At the r2SCAN level, CuScSnS3 [Cmcm] shows an average Bader volume per Cu atom of 12.1 Å^3, an average Bader volume per Sc atom of 10.1 Å^3, an average Bader volume per Sn atom of 21.1 Å^3 and an average Bader volume per S atom of 24.4 Å^3. At the r2SCAN level, Ti<sub>2</sub>Ta<sub>2</sub>VB<sub>6</sub> [#65] shows an average Bader volume per Ti atom of 8.9 Å^3, an average Bader volume per Ta atom of 13.7 Å^3, an average Bader volume per V atom of 8.8 Å^3 and an average Bader volume per B atom of 9.3 Å^3. According to r2SCAN, Mg<sub>7</sub>Ga<sub>2</sub> [#162] has an average Bader volume per Mg atom of 16.4 Å^3 and an average Bader volume per Ga atom of 36.6 Å^3. According to r2SCAN+rVV10, La6IrI10 [P-1] has an average Bader volume per La atom of 24.4 Å^3, an average Bader volume per Ir atom of 40.0 Å^3 and an average Bader volume per I atom of 51.2 Å^3. At the r2SCAN level, Pr<sub>2</sub>Ru<sub>3</sub>Ge<sub>5</sub> [#72] shows an average Bader volume per Pr atom of 19.4 Å^3, an average Bader volume per Ru atom of 19.2 Å^3 and an average Bader volume per Ge atom of 17.4 Å^3. According to r2SCAN, BaCaAu2Zn2 [P-3m1] has an average Bader volume per Ba atom of 28.9 Å^3, an average Bader volume per Ca atom of 13.4 Å^3, an average Bader volume per Au atom of 32.3 Å^3 and an average Bader volume per Zn atom of 20.4 Å^3. At the r2SCAN level, MgZr<sub>2</sub>Ga<sub>9</sub> [#123] shows an average Bader volume per Mg atom of 5.9 Å^3, an average Bader volume per Zr atom of 15.1 Å^3 and an average Bader volume per Ga atom of 19.0 Å^3. At the r2SCAN level, PrMo<sub>2</sub>Si<sub>2</sub>C [#123] shows an average Bader volume per Pr atom of 19.1 Å^3, an average Bader volume per Mo atom of 15.0 Å^3, an average Bader volume per Si atom of 18.5 Å^3 and an average Bader volume per C atom of 11.0 Å^3.